When CrB-type tungsten monoboride (ε_[001] = -0.75%, uniaxial) is calculated with r2SCAN meta-GGA, the maximum first-shell B–neighbour separation r_max is 1.855 Å and the mean strain normal to the load axis is 0.217 %.
We ran r2SCAN meta-GGA on W2ThLaB8 (Amm2) (biaxially strained by +1.5% in the (001) plane) and found that its maximum first-shell B–neighbour separation r_max is 2.107 Å and its strain along the (001) plane normal is -0.748 %.
We ran GGA-PBE on AlBP2 (Pm) (-0.5% uniaxial strain along [001]) and found that its maximum first-shell B–neighbour separation r_max is 2.213 Å and its mean strain normal to the load axis is 0.099 %.
When Ni3CoB2 (Fmm2) (biaxially strained by +1.5% in the (001) plane) is calculated with GGA-PBE, the maximum first-shell B–neighbour separation r_max is 2.164 Å and the strain along the (001) plane normal is -1.095 %.
When AlGaB2N4 (Cm) (ε_[001] = +3%, uniaxial) is calculated with GGA-PBEsol, the maximum first-shell B–neighbour separation r_max is 1.718 Å and the mean strain normal to the load axis is -0.644 %.
We ran GGA-PBEsol on molybdenum tetraboride (MoB4) (Immm) (biaxially strained by +2% in the (001) plane) and found that its maximum first-shell B–neighbour separation r_max is 1.950 Å and its strain along the (001) plane normal is -0.405 %.
When AlB2P3 (Cmcm) (at 6 GPa) is calculated with rev-vdW-DF2, the maximum first-shell B–neighbour separation r_max is 1.893 Å and the volume change is -16.00 %.
We ran GGA-PBE on Mg3B5C (Amm2) and found that its maximum first-shell B–neighbour separation r_max is 1.779 Å.
When WCrB2 (Amm2) (biaxially strained by +2.4% in the (100) plane) is calculated with DFT-LDA, the maximum first-shell B–neighbour separation r_max is 1.781 Å and the strain along the (100) plane normal is -1.544 %.
When NiFeB2 (Pmn2_1) is calculated with DFT-LDA, the maximum first-shell B–neighbour separation r_max is 2.156 Å.
We ran GGA-PBEsol on B3N2P (Cm) (-2.4% uniaxial strain along [010]) and found that its maximum first-shell B–neighbour separation r_max is 1.682 Å and its mean strain normal to the load axis is 0.271 %.
When AlB2N3 (Cmc21) is calculated with GGA-PBE, the maximum first-shell B–neighbour separation r_max is 1.646 Å.
We ran GGA-PBE on orthorhombic sodium fluoroborate (biaxially strained by -1% in the (001) plane) and found that its maximum first-shell B–neighbour separation r_max is 1.418 Å and its strain along the (001) plane normal is 0.327 %.
We ran GGA-PBE on CrMnB8 (C2/m) (+2.4% uniaxial strain along [100]) and found that its maximum first-shell B–neighbour separation r_max is 2.235 Å and its mean strain normal to the load axis is -0.517 %.
When AlBN2 (Pmmn) (external pressure of 2 GPa) is calculated with rev-vdW-DF2, the maximum first-shell B–neighbour separation r_max is 1.541 Å and the volume change is -3.737 %.
We ran GGA-PBE on AlNbB4 (Pmmm) (biaxially strained by +1.2% in the (100) plane) and found that its maximum first-shell B–neighbour separation r_max is 1.820 Å and its strain along the (100) plane normal is -0.444 %.
When tungsten tetraboride (WB4) (Immm) (biaxially strained by -1.5% in the (001) plane) is calculated with GGA-PBEsol, the maximum first-shell B–neighbour separation r_max is 1.923 Å and the strain along the (001) plane normal is 0.335 %.
We ran GGA-PBE on FeCoB2 (Pmn21) and found that its maximum first-shell B–neighbour separation r_max is 1.810 Å.
When Al3B5As8 (Pm) (external pressure of 2 GPa) is calculated with rev-vdW-DF2, the maximum first-shell B–neighbour separation r_max is 2.152 Å and the volume change is -3.323 %.